Crystal, Symmetry, System, Theory, Electronic DOS in a window of about ±0.4 eV centered on the Fermi energy [states/eV per atom]
Ta₂NbMoS₈, "Pmm2, No. 25", "substitutional bromine on the sulfur site (next to 2 Mo and 1 Ta), 1-in-16 replacement", r²SCAN+D3(BJ), 0.421
1T-tantalum(IV) sulfide, -, -, TASK, 0.436